Task: estimate the r2SCAN meta-GGA result for Hg2 Se3 Te1 Zn2 in R3m, #160.
Answer: E$_f$ -0.45 eV/atom

Task: estimate the optB86b-vdW result for As3 Ga7 N1 P3 in R3m, #160 (remark: doubtful: it includes the strain energy of another functional's geometry).
Answer: E$_f$ -0.26 eV/atom

Task: estimate the WC result for calcium thioaluminate (CaAl$_2$S$_4$) in I422, #97.
Answer: E$_f$ -1.42 eV/atom

Q: What does r2SCAN+D4 give for S1 Se1 Si1 in P2$_1$, #4?
A: The E$_f$ is -0.66 eV/atom.